RuNi₃Li₂O₈ (space group R3̄) by DFT-r2SCAN (remark: the magnetic order is undecided) → maximum atomic magnetic moment μ_max 1.46 μB, saturation magnetisation μ_0M_s 0.17 T, energy by which FM order is favored over the best competing order -14 meV per magnetic atom
In₂MgNa₂S₅ (space group R3m), gap: HSE06, wavelength: 589, thickness: 500 by r2SCAN+rVV10 → calculated EP at the smallest direct gap 0.00 eV